First-principles data

Zr$_{3}$Cu$_{4}$Si$_{4}$ (space group Immm) was studied in DFT (r2SCAN), where its EPC constant λ equals 0.46, its percentage of the electron-phonon coupling constant λ from the three lowest branches equals 35 %, its critical temperature for superconductivity equals 0.70 K, its anisotropic T$_{c}$ equals 0.77 K, its critical temperature T$_{c}$ estimated with McMillan's equation equals 0.86 K and its Tc (Allen-Dynes) equals 0.87 K.

Within DFT (r2SCAN), CaIrTeO6 (space group P-31c) is found to have a largest phonon frequency in the Brillouin zone of 695 cm^-1, an arithmetic mean of the phonon frequencies of 379 cm^-1, a Θ$_{D}$ from the first moment of the phonon DOS of 727 K, a widest phononic band gap of 100 cm^-1, an energy of zero-point lattice vibrations of 70.5 meV atom⁻¹ and a specific isochoric heat capacity c$_{v}$ at T = 298 K of 0.365 J/(g K).

Ba$_{2}$ScGaS$_{5}$ (space group Cmc2$_{1}$) (calculated at 300 K) was studied in r2SCAN+rVV10, where its frequency at which the normalised accumulated lattice thermal conductivity reaches 50% equals 42 cm^-1 and its frequency at which the normalised accumulated lattice thermal conductivity reaches 90% equals 126 cm^-1.

As measured, Bi2S3 (Pnma) has a smallest direct gap of 1.7 eV (electrodeposited film). As measured, Bi2S3 (orthorhombic, Pnma) has a band gap of 1.3 eV. Bi$_{2}$S$_{3}$ (bismuth sulphide) (space group R$\bar{3}$m) was studied in r2SCAN+rVV10, where its calculated smallest direct band-gap energy E$_{g}$,dir equals 0.98 eV and its calculated E$_{gap}$ with SO coupling equals 0.37 eV.